Calculated properties

According to r2SCAN+U, FrMnMo₂O₈ (space group C2/m) has an effective mass of electrons along the crystallographic b axis of 18 m_0 and an electron effective mass at 6° from the a axis of 32 m_0. At the r2SCAN+rVV10 level, BiTeAt (space group P3m1) shows a mn* parallel to the (001) plane of 0.25 m_0 and an electron m* (∥ c) of 0.64 m_0. According to r2SCAN+rVV10, Al2TeSe4 (space group I4/m) has a mn* parallel to the (001) plane of 0.77 m_0 and an electron m* (∥ c) of 1.4 m_0. According to r2SCAN meta-GGA, Li₂TaNbSe₄ (space group P-6m2) has a mn* parallel to the (001) plane of 0.69 m_0 and an electron m* (∥ c) of 0.46 m_0. At the r2SCAN+rVV10 level, K₃In₄Br₈ (space group C2/m) shows an effective electron mass at 10° to the ab-plane normal of 4.2 m_0, an effective mass of electrons along the crystallographic b axis of 4.2 m_0 and an electron effective mass at 10° from the a axis of 6.3 m_0. At the r2SCAN meta-GGA level, TlSb(SO4)2 (space group P-3) shows a mn* parallel to the (001) plane of 2.1 m_0 and an electron m* (∥ c) of 1.6 m_0. According to r2SCAN+rVV10, K₂Pa₂S₅ (space group Cmce) has an electron m* (∥ c) of 5.1 m_0, an effective mass of electrons along the crystallographic b axis of 5.6 m_0 and a conduction-band effective mass along a of 31 m_0. According to r2SCAN+U, KMnP4O12 (space group C2/m) has an effective mass mn* for electrons 13° away from [10−1] of 33 m_0. At the r2SCAN+rVV10 level, RbCeAuSe3 (space group Cmcm) shows a conduction-band effective mass along a of 17 m_0. According to r2SCAN meta-GGA, Y₂S₃ (yttrium(III) sulfide) (space group Pnma) has an effective mass of electrons along the crystallographic b axis of 0.39 m_0, an electron m* (∥ c) of 0.51 m_0 and a conduction-band effective mass along a of 0.61 m_0. At the r2SCAN meta-GGA level, Li₃AuSe₂ (space group Ibam) shows a conduction-band effective mass along a of 0.39 m_0, an electron m* (∥ c) of 0.47 m_0 and an effective mass of electrons along the crystallographic b axis of 0.54 m_0. At the r2SCAN+U level, FrMn₄O₈ (space group C2/m) shows a conduction-band effective mass along a of 1.4 m_0 and an effective mass of electrons along the crystallographic b axis of 2.8 m_0.